{"formula": "CaSn2O5", "sg": "Cmcm", "xc": "PBEsol", "remark": "without LO-TO splitting", "highest zone-center phonon [cm⁻¹]": 710}